Simulation summary

formula; symmetry; case; functional; remark; site energy at 2.2 Å from the fault center toward the anion face, next to 4 C [eV]
SiC; P63mc; interstitial Cu at the single Shockley stacking fault (3,1) on (0001), 4H polytype, Zhdanov numbers counted towards the Si face, charge +1, relative to its lowest site in the bulk on the polar fault's lower-energy side; PBEsol on rescaled r²SCAN geometries (VASP); "not checked against measurements; uncertain by about 0.005 eV from the potential step across the fault"; 0.010